r²SCAN+U gives Rb₂UPuO₆ (Fm-3m) an electrons per atom (filled shells, Rb 4p) of 5.9, a band centre from the valence band top (filled shells, Rb 4p) of -9.54 eV, an electrons per atom (filled shells, U 6d) of 1.8, a band centre from the valence band top (filled shells, U 6d) of -3.56 eV, an electrons per atom (filled shells, U 5f) of 2.4 and a band centre from the valence band top (filled shells, U 5f) of -2.45 eV.

r²SCAN+rVV10 gives Tl₆SeI₂Br₂ (C2/m) an electrons per atom (filled shells, Tl 6s) of 1.8, a band centre from the valence band top (filled shells, Tl 6s) of -4.54 eV, an electrons per atom (filled shells, Tl 6p) of 1.0, an electrons per atom (filled shells, Se 4p) of 4.5, a band centre from the valence band top (filled shells, Se 4p) of -1.52 eV and an electrons per atom (filled shells, I 5p) of 5.2.

r²SCAN predicts that Au4GaSn2Sb (P2/m) has an electrons per atom (filled shells, Sb 5p) of 3.3 and a band centre from the Fermi level (filled shells, Sb 5p) of -3.59 eV.

r²SCAN gives Sc₄PdZn₃ (P4/mmm) an electrons per atom (filled shells, Sc 3d) of 2.0, a band centre from the Fermi level (filled shells, Sc 3d) of -1.75 eV, an electrons per atom (filled shells, Pd 4d) of 9.3, a band centre from the Fermi level (filled shells, Pd 4d) of -3.68 eV, an electrons per atom (filled shells, Zn 3d) of 9.9 and a band centre from the Fermi level (filled shells, Zn 3d) of -7.25 eV.

r²SCAN gives Zr₂Ti₃Ge₄ (P2₁/c) an electrons per atom (filled shells, Ge 4p) of 3.1 and a band centre from the Fermi level (filled shells, Ge 4p) of -3.08 eV.

r²SCAN gives Y₂MgRu (P4/mmm) an electrons per atom (filled shells, Y 4d) of 2.2, a band centre from the Fermi level (filled shells, Y 4d) of -1.78 eV, an electrons per atom (filled shells, Ru 4d) of 7.5 and a band centre from the Fermi level (filled shells, Ru 4d) of -1.93 eV.

r²SCAN+rVV10 gives La₅As₄Br (I4/m) an electrons per atom (filled shells, As 4p) of 3.8, a band centre from the Fermi level (filled shells, As 4p) of -2.57 eV, an electrons per atom (filled shells, Br 4p) of 5.1 and a band centre from the Fermi level (filled shells, Br 4p) of -6.50 eV.

r²SCAN gives K₃Pd₂H₄ (Cmcm) an electrons per atom (filled shells, K 3p) of 6.0, a band centre from the Fermi level (filled shells, K 3p) of -16.19 eV, an electrons per atom (filled shells, Pd 4d) of 9.4, a band centre from the Fermi level (filled shells, Pd 4d) of -3.48 eV, an electrons per atom (filled shells, H 1s) of 1.3 and a band centre from the Fermi level (filled shells, H 1s) of -5.84 eV.